crystal, symmetry, method, net moment [μB/atom]
hafnium vanadium selenide HfVSe4, No. 10, DFT-LDA, 0.17